1. WMo [Fd-3m]: DFT (PBEsol) Poisson's ratio (Hill average) 0.297, longitudinal speed of sound in a polycrystal 5.732 km/s, transverse speed of sound in a polycrystal 3.082 km/s, elastic Debye temperature 410.8 K
2. WFe2Ni [P4/mmm]: DFT (r2SCAN) Poisson's ratio (Hill average) 0.323, longitudinal speed of sound in a polycrystal 5.366 km/s, transverse speed of sound in a polycrystal 2.743 km/s, elastic Debye temperature 401.2 K